Simulation summary

Calculations on Mo substituting for Cu at the (101)[010] symmetric tilt grain boundary in θ-CuAl2 (substituting for Cu on the boundary plane, one solute atom per 0.92 nm²) with r2SCAN (remark: not checked against measurements; a lower structure of the clean boundary exists) yield an energy change on moving the solute from a substitutional site in bulk CuAl2 to the segregation site of -0.17 eV.